DFT results

r2SCAN with semicore states predicts that an In atom (bonded to 5 O at 2.04 to 2.26 Å) in amorphous InGaZnO4 of low density (5.24 g/cm³) (defect-free, quenched sample 5) (remark: such values missed their lab check, which had only other elements; a learned potential made the glass) has a C_Q (e²qQ/h) of ¹¹⁵In of 295 MHz.
PW6B95-D3(BJ)//ωB97X-D3(BJ) predicts that the reactant complex (RC) of the oxidative addition Ni(PF₃)₃(g) + SiH₂Cl₂(g) → Ni(SiH₂Cl)Cl(PF₃)₃(g) (2S+1 = 1) (remark: not checked against measurements) has a ΔH_298 with respect to the isolated reactants of -57.7 kJ/mol.